Calculated properties

Task: estimate the DFT (r2SCAN) result for the neutral point defect v_Ba in cubic perovskite ZrBaO₃ (simulation box of 40 atoms) (remark: doubtful: the moment doesn't fit the electron count, so bands are partly filled on this k-mesh).
Answer: total magnetic moment per cell 0.666 μ_B and largest local spin magnetic moment μ_spin 0.033 μ_B

Q: What does DFT-PBE give for β-Sn(110) surface (d_slab = 6.3 Å)?
A: The average distance from each atom to its closest neighbor is 3.018 angstrom, the slab thickness between the outermost nuclei is 4.028 angstrom and the minimum nearest-neighbour distance is 3.018 angstrom.

Q: What does PET-OMat-S (machine-learned potential) give for Co₈FeS₈ (space group Fm3̄m, No. 225)?
A: The formation energy is -0.44 eV atom⁻¹.

Task: estimate the PET-MAD-S 1.6 (machine-learned potential) result for rock salt SnSe (space group Fm3̄m, No. 225).
Answer: polycrystalline longitudinal elastic wave velocity vl 3.766 km/s, transverse sound velocity vt of the polycrystalline aggregate 2.087 km/s and Debye characteristic temperature from elastic data 229.5 K
In experiments on SnSe (Pnma), the longitudinal speed of sound is 2730 m/s (ultrasonic pulse echo) and the transverse speed of sound is 1250 m/s (ultrasonic pulse echo). In experiments on SnSe (orthorhombic, Pnma), the Debye temperature is 210 K (80 K).

Task: estimate the DFT-PBEsol result for a (010) surface slab of AlIn₂ScN₄ (approximately 8 Å thick, indexed in the ordered unit cell, with Sb on the outermost N sites).
Answer: VBM depth below vacuum 5.35 eV

Q: What does r2SCAN+D3(BJ) give for an atomically thin sheet of CdCl₂ (space group P4̄m2, No. 115) (2L)?
A: The EA is 4.29 eV.

Task: estimate the PW91 result for PtPdNa₄As₄(100) surface (space group C2/m, No. 12) (d_slab = 13.6 Å) (remark: doubtful: it includes the strain energy of another functional's geometry).
Answer: surface formation energy 0.28 J/m^2

Q: What does PBE+D3(BJ) give for ordered Hf₀.₆Zr₀.₄S₂ (space group P3̄m1, No. 164)?
A: The unit-cell edge length a is 3.612 angstrom and the c-axis lattice parameter is 28.70 angstrom.

Q: What does vdW-DF-C09 give for an atomically thin sheet of ZrHf₂S₃Se₃ (space group Cm, No. 8) (3L)?
A: The cleaving energy is 0.45 J/m^2.

Q: What does hybrid DFT (HSE06) give for an atomically thin sheet of GeSb₂Se₂Te₂ (space group R3m, No. 160) (1-layer) (remark: doubtful)?
A: The VBM depth below vacuum is 4.94 eV.

Q: What does DFT-PBEsol give for WTaSi₄(010) surface (space group Cmmm, No. 65) (d_slab = 8.0 Å)?
A: The D(E) averaged from about 0.2 eV below to about 0.2 eV above EF is 0.379 states/eV per atom.

Q: What does HSE06@PBE give for tetragonal BiOCl (space group P4/nmm, No. 129)?
A: The calculated direct band gap is 4.109 eV.
As measured, BiOCl (P4/nmm) has a smallest direct gap of 3.5 eV (298 K, optical absorption).